Q: What does r2SCAN give for TlSbO3 in R-3 (remark: doubtful)?
A: The electron effective mass is 0.77 m0.

Q: What does r2SCAN give for Ga3Al2N5 in R3m (+0.75% (0001) biaxial strain)?
A: The electron effective mass is 0.23 m0.

Task: estimate the mBJ result for MgGeN2 in P3m1.
Answer: electron effective mass 0.23 m0

Task: estimate the PBE result for Cd4S3Te in Amm2 (+2% biaxial strain in the (010) plane) (remark: doubtful: the gap is so narrow that the bands may be inverted).
Answer: electron effective mass 0.08 m0

Task: estimate the PBEsol result for MgO in Fm-3m.
Answer: electron effective mass 0.34 m0

Q: What does LDA give for SnC3Si in R3m (at 12 GPa) (remark: doubtful)?
A: The electron effective mass is 0.37 m0.

Q: What does r2SCAN give for LuTaO4 in P-4m2 (remark: doubtful)?
A: The electron effective mass is 0.73 m0.

Task: estimate the PBEsol result for GeSi5N8 in Pm (+1.5% (001) biaxial strain).
Answer: electron effective mass 0.48 m0

Q: What does PBEsol give for TlKPb2I6 in P4/mmm?
A: The electron effective mass is 0.16 m0.

Task: estimate the PBEsol result for Mg2Zn3O5 in Imm2 (biaxially strained by -2.25% in the (001) plane, cell otherwise fixed).
Answer: electron effective mass 0.25 m0

Q: What does r2SCAN give for BaSrTi2O6 in Pmm2 (+2.4% uniaxial deformation along [001])?
A: The electron effective mass is 0.76 m0.

Q: What does PBE give for MgGe3Zn2O6 in P3m1?
A: The electron effective mass is 0.44 m0.

Task: estimate the PBEsol result for MgCdZn2S4 in P3m1.
Answer: electron effective mass 0.18 m0

Q: What does PBE give for Zn8SSe4Te3 in P3m1?
A: The electron effective mass is 0.09 m0.

Task: estimate the r²SCAN+rVV10 result for Pb2BiTaO6 in Pmm2.
Answer: electron effective mass 0.54 m0

Q: What does r2SCAN give for Sr2HfSnO6 in P4/mmm?
A: The electron effective mass is 0.33 m0.

Q: What does r2SCAN give for Ga4Te3Se in P3m1 (+3% uniaxial strain along [0001])?
A: The electron effective mass is 0.17 m0.

Task: estimate the TPSS result for CdSnO3 in C2/m.
Answer: electron effective mass 0.20 m0

Q: What does PBEsol give for Ge3Hf3N8 in Pm?
A: The electron effective mass is 0.41 m0.

Task: estimate the LDA result for Pb2ZrSnO6 in Amm2 (biaxially strained by -3% in the (100) plane, cell otherwise fixed).
Answer: electron effective mass 0.31 m0

Task: estimate the LDA result for Zn4S3Se in P3m1 (+2% uniaxial strain along [0001], other dimensions held).
Answer: electron effective mass 0.14 m0

Task: estimate the TPSS result for LaScO3 in P3m1.
Answer: electron effective mass 1.02 m0

Q: What does PBEsol give for TiRuO3 in R3c (at 7.5 GPa) (remark: doubtful: the gap is so narrow that the bands may be inverted)?
A: The electron effective mass is 0.77 m0.

Task: estimate the PBE result for KLiBrI in R3m (at 1.5 GPa).
Answer: electron effective mass 0.36 m0